Simulation summary

* VTaCSe2 (P3m1): HSE06+D3(BJ) elastic constant C33 126.5 GPa, elastic constant C44 47.79 GPa, Poisson's ratio (Hill average) 0.184
* RbAgHgSe2 (I-4m2): PBEsol (remark: without LO-TO splitting) highest zone-center phonon 152 cm⁻¹